Computed values

* MnCsBr3 [P6_3/mmc, no. 194], (0001)-plane biaxial strain: +2%: PBEsol+U (remark: not the ground state) electron band mass 1.36 m_e
* GaMg2BaO4F [I4/mcm, no. 140]: PBEsol electron band mass 0.33 m_e